Computed values

Calculations on ordered CaHg0.75Cd0.25 [R-3m] with r²SCAN yield an electronic DOS at the Fermi energy of 0.58 per eV per atom.
With r²SCAN, we obtain for YSc2Al2 [Cmcm] an electronic DOS at the Fermi energy of 0.62 per eV per atom.
Calculations on CoIr6Ga5 [Immm] with r²SCAN yield an electronic DOS at the Fermi energy of 0.15 per eV per atom.
Calculations on TmNi4As2 [P42/mnm] with r²SCAN yield an electronic DOS at the Fermi energy of 0.67 per eV per atom.
Calculations on SrNbIr2Al [I-4m2] with r²SCAN yield an electronic DOS at the Fermi energy of 0.83 per eV per atom.
With r²SCAN, we obtain for TaMo4Si3 [I4/mcm] an electronic DOS at the Fermi energy of 0.59 per eV per atom.
With r²SCAN, we obtain for Ti5Sn2N3 [R-3m] an electronic DOS at the Fermi energy of 0.67 per eV per atom.
With r²SCAN, we obtain for AgPoF6 [Fm-3m] an electronic DOS at the Fermi energy of 0.17 per eV per atom.
Calculations on YAu3 [P63/mmc] with r²SCAN yield an electronic DOS at the Fermi energy of 0.36 per eV per atom.
With r²SCAN, we obtain for Ba2AgSn6 [P-3m1] an electronic DOS at the Fermi energy of 0.40 per eV per atom.
With r2SCAN+rVV10, we obtain for La4GeBi2 [I-42d] an electronic DOS at the Fermi energy of 0.65 per eV per atom.
With r²SCAN, we obtain for Ca8Ir2In [C2] an electronic DOS at the Fermi energy of 0.59 per eV per atom.
With r²SCAN, we obtain for HfZr5Pd6 [C2/m] an electronic DOS at the Fermi energy of 0.69 per eV per atom.
Calculations on Sr2AuGa7 [P4mm] with r²SCAN yield an electronic DOS at the Fermi energy of 0.29 per eV per atom.
With r²SCAN, we obtain for La2Pt6SiSb [Pmmn] an electronic DOS at the Fermi energy of 0.36 per eV per atom.
Calculations on Y6MgAl5 [Cmmm] with r²SCAN yield an electronic DOS at the Fermi energy of 0.36 per eV per atom.
Calculations on LaRuGa [C2/m] with r²SCAN yield an electronic DOS at the Fermi energy of 0.62 per eV per atom.
With r²SCAN, we obtain for Sr2PtZnN [P21/m] an electronic DOS at the Fermi energy of 0.36 per eV per atom.
Calculations on Y8C3O2 [C2/m] with r²SCAN yield an electronic DOS at the Fermi energy of 0.48 per eV per atom.
With r²SCAN, we obtain for Mn3Be2Si4 [C2/c] an electronic DOS at the Fermi energy of 0.15 per eV per atom.
Calculations on Tl2Np2PuS6 [C2/m] with r2SCAN+rVV10 yield an electronic DOS at the Fermi energy of 0.24 per eV per atom.
Calculations on Sc2Au2Zn15 [R-3m] with r²SCAN yield an electronic DOS at the Fermi energy of 0.34 per eV per atom.
Calculations on Sc4Rh12P [Im-3m] with r²SCAN yield an electronic DOS at the Fermi energy of 0.91 per eV per atom.
Calculations on ordered YSn0.5Ge0.5 [P21/m] with r²SCAN yield an electronic DOS at the Fermi energy of 0.44 per eV per atom.